Computed values

compound, space group, case, method, remark, result, experiment
TaS2, R-3m, -, r²SCAN, -, density of states within about 0.2 eV of the Fermi level 0.461 states/eV per atom; mean Fermi velocity 5.603 10⁵ m/s, -
CO2Si2, I-4m2, "two-dimensional crystal, 1-layer", LDA, -, formation energy -1.69 eV per atom, -
2H-WTe2, P63/mmc, "V substituting for W, 1 in 8", SCAN, -, net spin moment of the cell 0.960 μB; largest spin moment on one atom 1.019 μB, -
Nb6SnPb, Pm-3, -, MACE-MPA-0 (machine-learned potential), -, transverse speed of sound in a polycrystal 2.600 km/s; elastic Debye temperature 322.8 K, -
CNa2SSr2, P-6, -, PBEsol, -, lattice constant a 7.206 Å; lattice constant c 8.608 Å, -
Hf2Se5TeZr, -, "neutral Zr-on-Se antisite defect (ZrSe) (site 4 of 5) in a sheet, 27-atom simulation cell", PBE, -, density of states within about 0.4 eV of the Fermi level 0.381 states/eV per atom, -
S2SeZn3, P2_1, "neutral Se-on-S antisite defect (SeS) (site 2 of 2), 24-site supercell, all Δμ = 0 relative to the elemental phases", revTPSS, doubtful: it includes the strain energy of another functional's geometry, formation energy 0.26 eV, -
(10-10) N3V2Zr surface, P-3m1, t_film = 5.2 Å, PBEsol, -, density of states within about 0.2 eV of the Fermi level 0.489 states/eV per atom, -
(100) Co2NiSi6 surface, I4/mmm, t_film = 3.8 Å, PBE, doubtful: it includes the strain energy of another functional's geometry, surface energy 1.49 J/m², -
brookite (titanium(IV) oxide), -, -, HSE06, -, calculated band gap 3.89 eV, band gap = 3.0 eV (brookite)
(11-20) CdPbSSe surface, P3m1, t_film = 8.1 Å, rVV10, -, ionization energy 5.46 eV, -
tetragonal perovskite strontium hafnium oxide, -, -, SevenNet-0 (machine-learned potential), -, volume 13.9 Å³ per atom, -
Ga3SSe2, Cm, -, PBE, doubtful: it includes the strain energy of another functional's geometry, formation energy -0.59 eV per atom, -
(11-20) CGa2S surface, R3m, t_film = 5.3 Å, PET-MAD-S 1.6 (machine-learned potential), -, surface energy 1.21 J/m², -
Sc2PtZn, Fm-3m, -, PET-OMAD-S (machine-learned potential), -, volume 17.4 Å³ per atom, -
Ge3Mo2Nb2Si5, Amm2, "neutral Ge vacancy (VGe) (site 3 of 3), 36-site supercell, all Δμ = 0 relative to the elemental phases", r²SCAN, -, formation energy 2.63 eV, -
(11-20) AlCTa2 surface, R-3m, t_film = 7.7 Å, PBEsol, -, work function 3.81 eV, -
molybdenite (moly disulfide), P6_3/mmc, +2.4% biaxial strain in the (0001) plane, PBE0@PBE, -, calculated widest gap near the Fermi level 1.763 eV; calculated gap between filled and empty levels 1.763 eV, -
CHfN2Nb2, P-3m1, -, MACE-MPA-0 (machine-learned potential), -, bulk modulus 268 GPa, -
CaPd2As2, I4/mmm, "(100) surface, 8.7 Å film", revPBE, -, work function 3.79 eV, -
Ni5Zr, F-43m, -, optB88-vdW, doubtful, density of states within about 0.4 eV of the Fermi level 1.038 states/eV per atom, -
MgCdS2, P3m1, -, PBEsol, -, lattice constant a 4.076 Å; lattice constant c 6.578 Å; density 3.523 g/cm³; mean distance to the nearest neighbour 2.469 Å; shortest distance between two atoms 2.451 Å, -
Hf2Ti3CN4, R3m, "Zr substituting for Hf (next to 6 N), 16.7% Zr", PBE, -, density of states within about 0.4 eV of the Fermi level 0.350 states/eV per atom, -
WMoTe4, P-3m1, "As substituting for Te (site 3 of 4), 1 in 24", r²SCAN, doubtful: it includes the strain energy of another functional's geometry, substitution energy 0.71 eV, -
(11-20) Al3CuPt surface, P3m1, t_film = 6.4 Å, PET-OMAD-S (machine-learned potential), -, surface energy 1.31 J/m², -
Mo2NbS8V, P-6m2, "neutral interstitial vanadium, 36-atom simulation cell", rVV10, -, largest shift of a host atom 1.421 Å, -
Co2PtNi3Si6, Pm, -, r²SCAN, -, density of states within about 0.4 eV of the Fermi level 0.258 states/eV per atom, -
sphalerite zinc monoselenide, -, -, r²SCAN, doubtful: it includes the strain energy of another functional's geometry, formation energy -0.85 eV per atom, "formation enthalpy = -163 kJ/mol, or -0.8447 eV/atom (298 K)"
GaBN2, R3m, "(11-20) surface, 7.2 Å film", PBEsol, -, ionization energy 5.16 eV, -
Tl, P63/mmc, "Sn substituting for Tl, under -1% of biaxial strain in the (0001) plane, 1 in 36", PBE, -, density of states within about 0.4 eV of the Fermi level 0.457 states/eV per atom, -
NiAs-type CrTe, P63/mmc, "(11-20) surface, 10.1 Å film", LDA, -, density of states within about 0.4 eV of the Fermi level 0.731 states/eV per atom; spin polarisation near the Fermi level 19.89 %; largest spin moment on one atom 3.350 μB, -
LaSc, Pmma, -, PET-OMat-S (machine-learned potential), -, highest zone-centre vibration of the computed cell 163.6 cm⁻¹, -